Computed values

Within DFT-PBEsol, iron cobalt silicide (Fe2Co3Si) (P-3m1, no. 164) is found to have a density of states within about 0.2 eV of the Fermi energy of 0.912 states/eV per atom, a spin polarization near EF of -56.02 %, a Hill-averaged shear modulus GH of 92.39 GPa, a Hill-averaged Young's modulus of 243.0 GPa, an elastic tensor component C11 of 379.0 GPa and an elastic tensor component C12 of 140.3 GPa.

intermetallic ScGaAl (P4/nmm, no. 129) was studied in DFT-PBEsol, where its density of states within about 0.2 eV of the Fermi energy equals 0.650 states/eV per atom, its Hill-averaged shear modulus GH equals 51.72 GPa, its Hill-averaged Young's modulus equals 129.8 GPa, its elastic tensor component C11 equals 144.7 GPa, its elastic tensor component C12 equals 72.90 GPa and its elastic tensor component C13 equals 42.63 GPa.

titanium sulfide (TiS) (P-6m2, no. 187) was studied in DFT (LDA), where its density of states within about 0.2 eV of the Fermi energy equals 0.195 states/eV per atom and its average band velocity magnitude at EF equals 2.247 10⁵ m/s.

Within SCAN, Ta3AuZn2 (P4/mmm) (on the lattice of Ta3CuZn2) is found to have a density of states within about 0.2 eV of the Fermi energy of 0.430 states/eV per atom.

VW3C2Si2 (P3m1, no. 156) (on the lattice of W3TiC2Si2) was studied in HSE12s+SOC, where its density of states within about 0.2 eV of the Fermi energy equals 0.445 states/eV per atom.

Within vdW-DF-cx, calcium gold germanide (CaAuGe) (P63/mmc, no. 194) is found to have a density of states within about 0.2 eV of the Fermi energy of 0.684 states/eV per atom.

Within DFT (LDA), indium copper antimonide (InCuSb) (F-43m, no. 216) (remark: doubtful) is found to have a density of states within about 0.2 eV of the Fermi energy of 0.424 states/eV per atom and an average band velocity magnitude at EF of 9.961 10⁵ m/s.

intermetallic Ca4AuCu (I422, no. 97) (+1% biaxial strain in the (001) plane) was studied in DFT-r2SCAN, where its density of states within about 0.2 eV of the Fermi energy equals 0.688 states/eV per atom, its energy difference ΔE with respect to the unstrained lattice equals 1.323 meV atom⁻¹ and its direction-averaged in-plane stress σip (positive for tension) equals 0.688 GPa.

intermetallic Mg2Cu (P63/mmc, no. 194) (on the lattice of Mg2Pd) was studied in r2SCAN+rVV10, where its density of states within about 0.2 eV of the Fermi energy equals 0.283 states/eV per atom.

Within WC, intermetallic AgAuSn2 (P4/mmm, no. 123) (on the lattice of AgInSn2) is found to have a density of states within about 0.2 eV of the Fermi energy of 0.467 states/eV per atom.

Within HSE12s, vanadium palladium nitride (V3PdN) (Pm-3m, no. 221) is found to have a density of states within about 0.2 eV of the Fermi energy of 0.656 states/eV per atom, an elastic tensor component C11 of -24.75 GPa, an elastic tensor component C12 of 381.3 GPa and an elastic tensor component C44 of 20.39 GPa.

ordered W0.2Mo0.8 (R-3m, no. 166) was studied in DFT-HSE06, where its density of states within about 0.2 eV of the Fermi energy equals 0.424 states/eV per atom.

Within r2SCAN+rVV10, intermetallic HfVW2 (Cmmm, no. 65) (on the lattice of NbVW2) is found to have a density of states within about 0.2 eV of the Fermi energy of 0.899 states/eV per atom and an average band velocity magnitude at EF of 4.370 10⁵ m/s.

Within DFT (LDA), niobium tantalum ruthenium carbide (NbTaRuC) (P-6m2, no. 187) is found to have a density of states within about 0.2 eV of the Fermi energy of 0.577 states/eV per atom.

HfGe2 (Cmcm) (+1.5% biaxial strain in the (001) plane) was studied in DFT (LDA), where its density of states within about 0.2 eV of the Fermi energy equals 0.294 states/eV per atom.

zirconium palladium germanide (Zr2PdGe) (P4/mmm, no. 123) was studied in rev-vdW-DF2, where its density of states within about 0.2 eV of the Fermi energy equals 0.883 states/eV per atom and its average band velocity magnitude at EF equals 3.435 10⁵ m/s.